{"formula": "Y(CO3)(OH)·H2O", "sg": "P21, No. 4", "xc": "DD-r2SCANH with spin-orbit coupling", "bandgap difference (lowest direct − fundamental, DD-r2SCANH) [eV]": 0.00}
{"formula": "Be2(CO3)F2", "sg": "Pba2", "xc": "DD-r2SCANH", "bandgap difference (lowest direct − fundamental, DD-r2SCANH) [eV]": 0.24}
{"formula": "As1 Li1 Se2", "sg": "Pnma, No. 62", "xc": "DD-r2SCANH with spin-orbit coupling", "bandgap difference (lowest direct − fundamental, DD-r2SCANH) [eV]": 0.23}
{"formula": "Na3 P7", "sg": "R3c, No. 161", "xc": "DD-r2SCANH", "bandgap difference (lowest direct − fundamental, DD-r2SCANH) [eV]": 0.20}
{"formula": "monoclinic Ba2BiSbO6", "xc": "DD-r2SCANH with spin-orbit coupling", "bandgap difference (lowest direct − fundamental, DD-r2SCANH) [eV]": 1.15}
{"formula": "Cs2 Li1 O4 V1", "sg": "Cmc21, No. 36", "xc": "DD-r2SCANH with spin-orbit coupling", "bandgap difference (lowest direct − fundamental, DD-r2SCANH) [eV]": 0.08}
{"formula": "Li1 O3 P1", "sg": "Pbcn, No. 60", "xc": "DD-r2SCANH", "bandgap difference (lowest direct − fundamental, DD-r2SCANH) [eV]": 0.00}
{"formula": "chalcopyrite CuGaS2", "sg": "I-42d, No. 122", "xc": "DD-r2SCANH with spin-orbit coupling", "bandgap difference (lowest direct − fundamental, DD-r2SCANH) [eV]": 0.00}
{"formula": "double perovskite Ca2ZnWO6", "xc": "DD-r2SCANH with spin-orbit coupling", "bandgap difference (lowest direct − fundamental, DD-r2SCANH) [eV]": 0.02}
{"formula": "Al1 Ba1 F6 Rb1", "sg": "P3m1, No. 156", "xc": "DD-r2SCANH with spin-orbit coupling", "bandgap difference (lowest direct − fundamental, DD-r2SCANH) [eV]": 0.00}
{"formula": "Br6 Cd1 Th1", "sg": "P-31c, No. 163", "xc": "DD-r2SCANH with spin-orbit coupling", "bandgap difference (lowest direct − fundamental, DD-r2SCANH) [eV]": 0.05}
{"formula": "Lu1 Na1 O8 W2", "sg": "P-3m1, No. 164", "xc": "DD-r2SCANH with spin-orbit coupling", "bandgap difference (lowest direct − fundamental, DD-r2SCANH) [eV]": 0.02}
{"formula": "Ba3 O4 Sr1", "sg": "Pm-3m, No. 221", "xc": "DD-r2SCANH with spin-orbit coupling", "bandgap difference (lowest direct − fundamental, DD-r2SCANH) [eV]": 0.00}
{"formula": "KTP-type RbGeO(PO4)", "xc": "DD-r2SCANH with spin-orbit coupling", "bandgap difference (lowest direct − fundamental, DD-r2SCANH) [eV]": 0.00}
{"formula": "IrTeBr", "sg": "C2/m", "xc": "DD-r2SCANH with spin-orbit coupling", "bandgap difference (lowest direct − fundamental, DD-r2SCANH) [eV]": 0.10}
{"formula": "Bi1 O4 Ta1", "sg": "Cmc21, No. 36", "xc": "DD-r2SCANH with spin-orbit coupling", "bandgap difference (lowest direct − fundamental, DD-r2SCANH) [eV]": 0.63}
{"formula": "O6 Pb3 Te1", "sg": "C2/m, No. 12", "xc": "DD-r2SCANH with spin-orbit coupling", "bandgap difference (lowest direct − fundamental, DD-r2SCANH) [eV]": 0.14}
{"formula": "B-type Y2O3", "xc": "DD-r2SCANH with spin-orbit coupling", "bandgap difference (lowest direct − fundamental, DD-r2SCANH) [eV]": 0.21}
{"formula": "TlInTeSe", "sg": "Cm", "xc": "DD-r2SCANH with spin-orbit coupling", "bandgap difference (lowest direct − fundamental, DD-r2SCANH) [eV]": 0.15}
{"formula": "Li5NCl2", "sg": "R-3m", "xc": "DD-r2SCANH", "bandgap difference (lowest direct − fundamental, DD-r2SCANH) [eV]": 0.11}
{"formula": "Ba2 Ge1 S4", "sg": "Pnma, No. 62", "xc": "DD-r2SCANH with spin-orbit coupling", "bandgap difference (lowest direct − fundamental, DD-r2SCANH) [eV]": 0.00}
{"formula": "Na1 Sc1 Se2", "sg": "R-3m, No. 166", "xc": "DD-r2SCANH with spin-orbit coupling", "bandgap difference (lowest direct − fundamental, DD-r2SCANH) [eV]": 0.77}
{"formula": "O6 P2 Zn1", "sg": "C2, No. 5", "xc": "DD-r2SCANH with spin-orbit coupling", "bandgap difference (lowest direct − fundamental, DD-r2SCANH) [eV]": 0.03}
{"formula": "Pb3(CO3)2F2", "sg": "C2", "xc": "DD-r2SCANH with spin-orbit coupling", "bandgap difference (lowest direct − fundamental, DD-r2SCANH) [eV]": 0.13}
{"formula": "Cd1 La1 O1 Sb1", "sg": "P4/nmm, No. 129", "xc": "DD-r2SCANH with spin-orbit coupling", "bandgap difference (lowest direct − fundamental, DD-r2SCANH) [eV]": 0.12}
{"formula": "K2NaAlF6", "sg": "Fm-3m", "xc": "DD-r2SCANH", "bandgap difference (lowest direct − fundamental, DD-r2SCANH) [eV]": 0.00}
{"formula": "AcAlCl6", "sg": "C2", "xc": "DD-r2SCANH with spin-orbit coupling", "bandgap difference (lowest direct − fundamental, DD-r2SCANH) [eV]": 0.10}
{"formula": "Cu5ScS4", "sg": "Pm", "xc": "DD-r2SCANH with spin-orbit coupling", "bandgap difference (lowest direct − fundamental, DD-r2SCANH) [eV]": 0.11}
{"formula": "ScWO4", "sg": "C2/m", "xc": "DD-r2SCANH with spin-orbit coupling", "bandgap difference (lowest direct − fundamental, DD-r2SCANH) [eV]": 0.13}
{"formula": "Sr2SiO3Br2", "sg": "I4/m", "xc": "DD-r2SCANH with spin-orbit coupling", "bandgap difference (lowest direct − fundamental, DD-r2SCANH) [eV]": 0.00}
{"formula": "Pb3Zn3WO6(PO4)2", "sg": "P321", "xc": "DD-r2SCANH with spin-orbit coupling", "bandgap difference (lowest direct − fundamental, DD-r2SCANH) [eV]": 0.09}
{"formula": "B-V2O5", "xc": "DD-r2SCANH", "bandgap difference (lowest direct − fundamental, DD-r2SCANH) [eV]": 0.16}